{"compound": "D023-ZrGa3", "space_group": "I4/mmm", "system": "(100) surface, 6.0 Å film", "method": "GGA-PBE", "⟨d_NN⟩ [angstrom]": 2.744, "z_max − z_min of the slab's atomic positions [angstrom]": 5.122, "shortest interatomic contact [angstrom]": 2.573}
{"compound": "ordered InP0.8As0.2 (100) surface", "space_group": "Imm2", "system": "film thickness 6.4 Å", "method": "GGA-PBE", "⟨d_NN⟩ [angstrom]": 2.567, "z_max − z_min of the slab's atomic positions [angstrom]": 4.882, "shortest interatomic contact [angstrom]": 2.538}
{"compound": "CoNiSi4 (100) surface", "space_group": "Pmmn", "system": "film thickness 3.8 Å", "method": "GGA-PBE", "⟨d_NN⟩ [angstrom]": 2.301, "z_max − z_min of the slab's atomic positions [angstrom]": 2.102, "shortest interatomic contact [angstrom]": 2.290}
{"compound": "TiPt3", "system": "slab model of the (111) surface, roughly 9 Å in thickness, outermost Pt sites occupied by Pd", "method": "GGA-PBEsol", "⟨d_NN⟩ [angstrom]": 2.605, "distance between the outermost atomic planes [angstrom]": 6.748, "nearest-neighbour distance from a substitution site to the rest of the slab [angstrom]": 2.600}
{"compound": "TaWSe4", "space_group": "C2/m", "system": "2D sheet, 1L", "method": "PBE+D3(BJ)", "⟨d_NN⟩ [angstrom]": 2.557, "distance between the outermost atomic planes [angstrom]": 3.412, "a-axis lattice constant [angstrom]": 3.367, "lattice constant b [angstrom]": 5.843}
{"compound": "Sn2Ge2C (010) surface", "space_group": "Cm", "system": "film thickness 7.9 Å", "method": "GGA-PBE", "⟨d_NN⟩ [angstrom]": 2.301, "z_max − z_min of the slab's atomic positions [angstrom]": 7.615, "shortest interatomic contact [angstrom]": 1.936}
{"compound": "MoSTe", "space_group": "R3m", "system": "2D sheet, 1L", "method": "PBE+D3(BJ)", "⟨d_NN⟩ [angstrom]": 2.519, "distance between the outermost atomic planes [angstrom]": 3.391, "a-axis lattice constant [angstrom]": 3.326}
{"compound": "TiSnSe4", "space_group": "P2/m", "system": "sheet, 4 layers", "method": "rVV10", "⟨d_NN⟩ [angstrom]": 2.634, "distance between the outermost atomic planes [angstrom]": 21.41, "average interlayer spacing [angstrom]": 6.070}